Computed values

A Sr_Ga center in gallium(III) nitride (μ_tot(q = +1) = 2 μB, μ_tot(q = 0) = 1 μB) was studied in hybrid DFT (HSE06) (remark: such values missed their lab check), where its effective phonon energy (charge +1, along the +1/0 configuration coordinate) equals 27 meV, its relaxation energy (charge 0, from the geometry of charge +1) equals 0.58 eV, its Huang Rhys factor (charge 0, from the geometry of charge +1) equals 17 and its effective phonon energy (charge 0, along the +1/0 configuration coordinate) equals 29 meV.
the gas-phase reaction SiH3(NEt2) → SiH4 + EtN=CHMe was studied in PBE0-D3(BJ), where its magnitude of the transition state's imaginary frequency equals 859 cm-1, its C-H distance in the transition state (breaking bond) equals 1.959 Å, its Si-N distance in the transition state (breaking bond) equals 1.828 Å and its Si-H distance in the transition state (forming bond) equals 1.750 Å.
the gas-phase dissociative electron attachment e⁻ + MoO2Cl2(NMe3) → MoO2Cl2⁻ + NMe3 was studied in ωB97M-V//ωB97X-D3(BJ) (remark: not checked against measurements), where its thermochemical threshold energy at 0 K equals -1.89 eV.
Within transition-state theory on rev-vdW-DF2//r2SCAN+rVV10 (no better than guessing on published processes), the initial uptake of tricarbonyl(trimethylenemethane)ruthenium after the inhibitor butylphosphonic acid (100 Pa; a full layer wherever it stays) on bare TiN(100) versus amorphous SiO2 with 4.1 OH per nm² (precursor at 10 Pa) (remark: this method missed its lab check on sticking probabilities; first steps on ideal surfaces, not a film's selectivity; one patch of a glass that a learned potential made; the reference surface relaxed to a lower form; the slab has a lower form; this approach missed its lab check on selectivity; uptake on SiO2 may be too high; uptake on TiN(100) may be too low) is found to have a log10 of the uptake rate on TiN(100) over that on SiO2 (150 °C) of -93.3, a log10 of the uptake rate on TiN(100) over that on SiO2 (250 °C) of -75.6 and a log10 of the uptake rate on TiN(100) over that on SiO2 (350 °C) of -63.6.
Within transition-state theory on rev-vdW-DF2//r2SCAN+rVV10, the reaction Mo(NtBu)2(NMe2)2 → Mo(NtBu)2(NMe2)* + NMe2* (Mo(NtBu)2(NMe2)2 = bis(tert-butylimido)bis(dimethylamido)molybdenum) at a full inhibitor layer of butanethiol (bound by BuSH → C4H9S* + ½ H2; 5.9 per nm²), less one molecule per cell, on bare Mo(110) (1.54 nm² cell, gas at 10 Pa) (remark: not checked against measurements; a structure isn't fully relaxed; a surface atom is drawn up, over an unknown barrier; from a constrained structure, not a true saddle; its electronic state is in doubt; the final products' energy is unknown; with estimated vibrations) is found to have a log10 of the net rate per site in s⁻¹, ignoring competing reactions (150 °C) of -74.4, a log10 of the net rate per site in s⁻¹, ignoring competing reactions (250 °C) of -61.6 and a log10 of the net rate per site in s⁻¹, ignoring competing reactions (350 °C) of -52.9.
a slab model of the cubic ZrO2 (111) surface (Fm-3m, free-standing, 5 cation layers) (double-sided H2O adsorption, 4 per side per 45 Å² cell) was studied in one-shot HSE06 on r2SCAN+rVV10 orbitals and geometries (remark: the same calculation in r2SCAN+rVV10 missed its lab check; the film left that phase as it relaxed, and what it became depends on the search; the bare film was held to its symmetry), where its energy change from the bare film (per H2O taken up, negative if favorable) equals -1.003 eV.
the Ta atom at the [1-100]-axis symmetric tilt grain boundary on the (11-21) plane of hcp Ru (segregation site: most open Ru, boundary area per solute atom = 0.84 nm²) was studied in DFT (r2SCAN) (remark: this method missed its lab check), where its segregation energy from a substitutional site in bulk Ru (negative if bound) equals -0.34 eV.
A Ga atom (bonded to 4 O at 1.83 to 1.89 Å) (the lower in coupling of 2 such) in amorphous gallium zinc oxide with an atomic Ga:Zn ratio of 1:5 (defect-free, melt-quenched sample 2) was studied in HSE06 on r2SCAN geometries (remark: such values missed their lab check; a learned potential made the glass; the sign means little, as η is near 1), where its quadrupole coupling C_Q of ⁷¹Ga equals -14.1 MHz.
The reaction Si-O + H2O → Si-OH + H-O of one molecule with one Si-O bond in a-SiOCN containing 11 at.% H (Si40O40N18C10H14 cell) (scission of one 1.65 Å bond chosen for its low-lying transition state, with 2 O and 2 N around the attacked silicon and 2 Si subtending 134° at the leaving oxygen) was studied in r2SCAN+rVV10 (remark: this method missed its lab check on reaction energies; the glass is a bond-switching model), where its free energy of reaction (each gas at 1 bar, 25 °C) equals -0.38 eV, its free energy of reaction (each gas at 1 bar, 400 °C) equals 0.23 eV and its free energy of reaction (each gas at 1 bar, 900 °C) equals 0.99 eV.
Mo5Ge3C (space group No. 193) (at the r2SCAN equilibrium geometry) was studied in r2SCAN + Boltzmann transport with a constant mean free path (remark: this method missed its lab check; so anisotropic that a polycrystal's value can lie far from the mean), where its ordinary weak-field Hall coefficient at 295 K (negative if electron-like) (field along a) equals 1.40 ×10⁻¹⁰ m³/C, its ordinary weak-field Hall coefficient at 295 K (negative if electron-like) (field along c) equals -7.56 ×10⁻¹⁰ m³/C and its ordinary weak-field Hall coefficient at 295 K (negative if electron-like) (averaged over directions) equals -1.58 ×10⁻¹⁰ m³/C.
A Fe_C center in 4H-silicon carbide (space group No. 186) (2a site, CN = 4 (Si), d_avg = 1.89 Å) was studied in DFT (r2SCAN), where its Bader charge of the Fe atom (defect charge +3) equals 0.06 e, its Bader charge of the Fe atom (defect charge +2) equals -0.56 e, its Bader charge of the Fe atom (defect charge +1) equals -0.85 e, its Bader charge of the Fe atom (defect charge 0) equals -1.23 e and its Bader charge of the Fe atom (defect charge -2) equals -0.93 e.
Within LAK on r2SCAN geometries, an O atom (bonded to 1 In and 2 Ga; 3.10 Å from the defect) at interstitial H (charge -1; as H on metal; nearest metals Ga at 1.7 Å, In at 1.9 Å, In at 3.0 Å, Ga at 3.0 Å and In at 3.2 Å) in amorphous In-Ga-Zn-O (In:Ga:Zn = 2:1:2) (remark: such values missed their lab check; a learned potential made the glass; usually not the lowest form at this charge) is found to have a quadrupole coupling C_Q of ¹⁷O of 4.64 MHz.
the first transition state in the aqueous cleavage of the Si-N bond of Si(NH2)(OH)2-N(SiH3)2 (a cluster model of silicon nitride) by acid hydrolysis with H3O⁺ (3 further explicit waters, etchant at 1 mol/L, associative path; at this point: Si-O forms) was studied in ωB97M-V/SMD//B3LYP-D4, where its Si-N Wiberg bond order (bond to the leaving group) equals 0.76, its intrinsic atomic orbital charge on the central Si equals 1.85 e, its intrinsic atomic orbital charge on the leaving N equals -1.34 e and its Si-O Wiberg bond order (forming bond) equals 0.12.
Within PBE0-D3(BJ), gaseous Ir(allyl)(cod) (cod: 1,5-cyclooctadiene) is found to have a dipole moment of 0.49 D, a HOMO energy of -5.84 eV, a calculated HOMO-LUMO gap of 4.60 eV, a zero-point energy of 664.8 kJ/mol, a standard entropy at 298 K of 444 J/(mol K) and a harmonic wavenumber of the strongest infrared band of 3016 cm-1.
The vacancy-mediated Ni self-diffusion jump in NiAl3 (space group No. 62) (jump vector (0.5, 0, -0.39) in fractional coordinates, jump length 3.77 Å) was studied in DFT (PBEsol) (remark: not checked against measurements; the jump passes through an intermediate minimum), where its energy barrier equals 2.93 eV.
Within DFT (r2SCAN), a Ga atom (bonded to 5 O at 1.85 to 2.02 Å) in amorphous InGaZnO4 (defect-free, melt-quenched sample 6) (remark: such values missed their lab check; a learned potential made the glass) is found to have a quadrupole coupling C_Q of ⁷¹Ga of -8.2 MHz and a field-gradient asymmetry η of 0.46.